First-principles data

With SevenNet-l3i5+D3(BJ) (machine-learned potential), we obtain for a P_Se center (site 5 of 7) in ordered W0.5Mo0.5S0.25Se1.75 (No. 6) (substitution level 1/14) an energy of substitution of 0.5 eV.